Crystal  Case  Method  Remark  Result
a-Ga-Zn-O (cation ratio Ga:Zn = 1:5)  Ga atom (bonded to 4 O; 3.85 Å from the defect) at an O vacancy holding one H (charge +1; as H on metal; the missing O was bonded to 1 Ga and 3 Zn; nearest metals Ga at 1.8 Å, Zn at 2.1 Å, Zn at 2.6 Å, Zn at 2.8 Å and Ga at 3.2 Å)  HSE06 on r2SCAN geometries  such values missed their lab check; a learned potential made the glass  ⁷¹Ga quadrupolar coupling constant C_Q 34.9 MHz
amorphous Ga-Zn oxide (Ga:Zn = 1:1)  Ga atom (bonded to 4 O at 1.81 to 1.89 Å) (the lower in coupling of 2 such), defect-free, quenched sample 5  r2SCAN with semicore states  such values missed their lab check; a learned potential made the glass  ⁷¹Ga quadrupolar coupling constant C_Q -16.1 MHz
amorphous 1:1:2 indium-gallium-zinc oxide  Ga atom (bonded to 4 O; 3.57 Å from the defect) at an O vacancy (charge 0; the missing O was bonded to 2 Ga and 1 Zn; nearest metals Ga at 1.5 Å, Ga at 1.7 Å, Zn at 2.0 Å, Zn at 3.5 Å and Ga at 3.6 Å)  DFT-r2SCAN  such values missed their lab check; a learned potential made the glass  ⁷¹Ga quadrupolar coupling constant C_Q 13.2 MHz; η (EFG) 0.49
amorphous 1:4:1 indium-gallium-zinc oxide  Ga atom (bonded to 6 O at 1.84 to 2.12 Å), no defects, quench #8  r2SCAN with semicore states  such values missed their lab check; a learned potential made the glass  ⁷¹Ga quadrupolar coupling constant C_Q -27.9 MHz
a-In-Ga-O (cation ratio In:Ga = 1:1)  Ga atom (bonded to 5 O; 3.28 Å from the defect) at interstitial H (charge -1; as H on metal; nearest metals Ga at 1.7 Å, Ga at 2.0 Å, In at 3.1 Å, In at 3.1 Å and In at 3.3 Å)  HSE06 on r2SCAN geometries  such values missed their lab check; a learned potential made the glass; usually not the lowest form at this charge  ⁷¹Ga quadrupolar coupling constant C_Q 11.2 MHz
amorphous 1:3:2 indium-gallium-zinc oxide  Ga atom (bonded to 5 O; 2.43 Å from the defect) at an O vacancy (charge +2; the missing O was bonded to 1 In and 2 Ga; nearest metals In at 2.2 Å, Ga at 2.4 Å, Ga at 2.8 Å, Ga at 2.9 Å and Zn at 3.0 Å)  DFT-r2SCAN  such values missed their lab check; a learned potential made the glass  ⁷¹Ga quadrupolar coupling constant C_Q 22.9 MHz; η (EFG) 0.32
amorphous 1:2:1 indium-gallium-zinc oxide  Ga atom (bonded to 4 O; to 5 O without the defect; 3.48 Å from the defect) at interstitial H (charge -1; as H on metal; nearest metals Ga at 1.5 Å, Zn at 2.3 Å, Ga at 3.1 Å, Ga at 3.2 Å and Ga at 3.2 Å)  LAK on r2SCAN geometries  such values missed their lab check; a learned potential made the glass; usually not the lowest form at this charge  ⁷¹Ga quadrupolar coupling constant C_Q 24.7 MHz
a-In-Ga-O (cation ratio In:Ga = 1:2)  Ga atom (bonded to 4 O; 2.51 Å from the defect) at interstitial H (charge -1; as a hydroxyl; nearest metals Ga at 2.5 Å, In at 2.7 Å, Ga at 2.8 Å, Ga at 3.0 Å and In at 3.1 Å)  DFT-r2SCAN  such values missed their lab check; a learned potential made the glass; metals trap two of the electrons, and in HSE06 such forms are almost never as stable as charge +1; the sign means little, as η is near 1  ⁷¹Ga quadrupolar coupling constant C_Q -8.1 MHz; η (EFG) 0.96